Simulation summary

Formula; Space group; Functional; c33 [GPa]; c44 [GPa]; νH; vL (polycrystal) [km s⁻¹]; Polycrystalline shear wave velocity [km s⁻¹]; Elastic Debye temperature θD [K]
tetragonal BCRhY; P4/nmm; PBEsol; 334.5; 55.90; 0.314; 6.444; 3.353; 475.7
LaZnSi; P63/mmc; HSE06; 123.3; 63.85; 0.186; 5.362; 3.329; 386.6